Computed values

## Mg2AsCl (space group R3m)
PET-OMat-S+D3(BJ) (machine-learned potential) results
volume per atom: 25.4 Å^3/atom